{"formula": "CaSc2O4 (calcium scandate)", "sg": "Pnma, no. 62", "xc": "DFT-r2SCAN", "bulk modulus [GPa]": 158}
{"formula": "Y3CuO6", "sg": "P-1", "xc": "DFT-r2SCAN", "volumetric mass density [g cm⁻³]": 5.50, "signed distance to the hull of all other phases (positive above) [meV per atom]": 20, "cohesive energy per atom [eV atom⁻¹]": 6.40}
{"formula": "GeHfRu", "sg": "P-62m, no. 189", "xc": "DFT-r2SCAN", "volumetric mass density [g cm⁻³]": 12.06, "signed distance to the hull of all other phases (positive above) [meV per atom]": 21, "cohesive energy per atom [eV atom⁻¹]": 6.34, "density of states at the Fermi energy [per eV per atom]": 0.36}
{"formula": "BHf5Sn3", "sg": "P63/mcm, no. 193", "xc": "DFT-r2SCAN", "bulk modulus [GPa]": 125}
{"formula": "Au3Ge2La", "sg": "C2/m, no. 12", "xc": "DFT-r2SCAN", "atomic volume [Å³ per atom]": 20.8}
{"formula": "orthorhombic perovskite scandium aluminate", "observed": "density = 4.28 g/cm³ (perovskite)", "xc": "r2SCAN+rVV10", "volumetric mass density [g cm⁻³]": 4.32, "signed distance to the hull of all other phases (positive above) [meV per atom]": 4, "cohesive energy per atom [eV atom⁻¹]": 6.94}
{"formula": "Ba2CdSe3", "sg": "Pnma, no. 62", "xc": "DFT-r2SCAN", "volumetric mass density [g cm⁻³]": 5.45, "signed distance to the hull of all other phases (positive above) [meV per atom]": -16, "cohesive energy per atom [eV atom⁻¹]": 3.98}
{"formula": "GeIn2N4Zn", "sg": "Pmn21, no. 31", "xc": "DFT-r2SCAN", "modulus of rigidity (G) [GPa]": 72.8, "Young's modulus [GPa]": 189}